Simulation summary

| Formula | Space group | Method | Density [g/cm³] | Decomposition energy (negative if stable) [meV per atom] | Cohesive energy Ec [eV atom⁻¹] | experiment |
|---|---|---|---|---|---|---|
| SiTeS | P21/c | r2SCAN | 3.32 | 24 | 3.71 | - |
| SrAg₂GeS₄ | I222, #23 | r2SCAN+rVV10 | 4.73 | -23 | 3.97 | SrAg2GeS4 (tetragonal, I-42m): density 4.688 g/cm³ (calculated from X-ray cell) |